DFT results

| Crystal | Symmetry | Functional | Lowest optical phonon at the zone centre (negative if imaginary) [cm⁻¹] |
|---|---|---|---|
| InBP₂ | R3m | PBE+D3 | 85.62 |
| AlCuCo₂ | P4/mmm | PET-OMat-S (machine-learned potential) | 198.4 |